Within a mean-field microkinetic model on rev-vdW-DF2 (worse than guessing on published processes), thermal atomic layer deposition of rhodium on Rh(111) from rhodium acetylacetonate (Rh(acac)3) and O2 (doses: 10 Pa for 2 s then 100 Pa for 10 s, with 5 s purges, acac: acetylacetonate) (remark: this model missed its lab check; the model has no sink for the precursor's carbon, so any that stays limits growth; no growth of Rh, with solid RhO2 favoured; that may be false, as this functional puts deposition too far uphill) is found to have a net areal density of Rh atoms added per cycle at 100 °C of 0.00 atoms/nm².